Calculated properties

1. Ag2ZnSiSSe3 (Cm), on the lattice of Ag2CdSiSSe3: DFT (PBEsol) (remark: doubtful: the gap is so narrow that the bands may be inverted) direction-averaged hole mass mh (harmonic mean) 0.158 m0
2. In2Au4SbAs (I4/mmm): AM05 theoretical Eg 0.00 eV
3. In5Ga3As5Sb3 (R3m, no. 160): CHGNet 0.3.0+D3(BJ) (machine-learned potential) (remark: doubtful: it relaxed to a cell whose proportions differ from the given one's by over 8%) volume 27.9 Å^3/atom
4. Nb4VB6 (Cmmm): r2SCAN meta-GGA formation energy from the elements -0.80 eV per atom
5. InGa6P4Sb3 (Cm, no. 8), lattice fixed to that of InGa6As4Sb3: r2SCAN meta-GGA theoretical Eg 0.00 eV
6. Sc3RhCo2 (I4/mmm, no. 139), under 1.5 GPa pressure: BEEF-vdW magnetic moment per atom 0.05 μB/atom
7. VTaSi (I4/mmm, no. 139), lattice fixed to that of ZrTaSi: GAM electronic DOS in a window of about ±0.2 eV centered on the Fermi energy 1.064 states/eV per atom
8. CuZnS2O8 (C2/m), +0.75% biaxial strain in the (001) plane: PBEsol+DMFT theoretical Eg 4.89 eV
9. Hg5Be2Te7 (R-3m, no. 166): PET-OMat-S (machine-learned potential) formation energy from the elements 0.07 eV per atom
10. Tl2NbO3F (I4mm), -1.5% uniaxial strain along [100]: r2SCAN meta-GGA (remark: doubtful) electron effective mass 0.48 m0
11. BaPbSeTe (R3m, no. 160): PET-MAD-S 1.6 (machine-learned potential) B0 38 GPa
12. Sb3InTe6 (R-3m), R-3m order with 17% unlike pairs: rev-vdW-DF2 volume 32.3 Å^3/atom